{"compound": "Fe3Ni", "space_group": "R-3m", "system": "(0001) surface, 4.8 Å film", "method": "DFT (LDA)", "remark": "doubtful: it includes the strain energy of another functional's geometry", "surface energy [J/m²]": 3.4}
{"compound": "GaAl4As3Sb2", "space_group": "I-4m2", "system": "(100) facet, 8.3 Å slab", "method": "DFT-PBEsol", "surface energy [J/m²]": 0.7}
{"compound": "Y3Pt2Ni", "space_group": "P21/m", "system": "(100) facet, 10.9 Å slab", "method": "DFT-r2SCAN", "surface energy [J/m²]": 1.2}
{"compound": "LaNi2SbN", "space_group": "Cmcm", "system": "(100) facet, 5.6 Å slab", "method": "PET-OMat-S (machine-learned potential)", "surface energy [J/m²]": 1.2}
{"compound": "TiMoSi", "space_group": "Pnma", "system": "(001) facet, 16.1 Å slab", "method": "PET-OMAD-S (machine-learned potential)", "surface energy [J/m²]": 2.5}
{"compound": "MnRuCoSi", "space_group": "F-43m", "system": "(110) surface, 6.1 Å film", "method": "DFT-r2SCAN", "remark": "doubtful: it includes the strain energy of another functional's geometry", "surface energy [J/m²]": 2.3}
{"compound": "Sc2RuCo", "space_group": "Fm-3m", "system": "(110) facet, 6.6 Å slab", "method": "WC", "remark": "doubtful: it includes the strain energy of another functional's geometry", "surface energy [J/m²]": 2.1}
{"compound": "ZnAlNO", "space_group": "Pca21", "system": "(100) facet, 11.0 Å slab", "method": "MACE-MPA-0 (machine-learned potential)", "surface energy [J/m²]": 1.5}